Simulation summary

When Li2WTcO6 (space group R3) is calculated with r2SCAN+U, the Young's modulus is 86 GPa.